Task: estimate the r2SCAN result for bound pair of Al vacancies in Al (aluminum) (No. 225) (remark: this method missed its lab check on diffusion in compounds, but not in pure metals).
Answer: migration barrier 0.45 eV, activation energy of diffusion, formation plus migration 1.90 eV and migration barrier counted from the lowest metastable state on its path 0.38 eV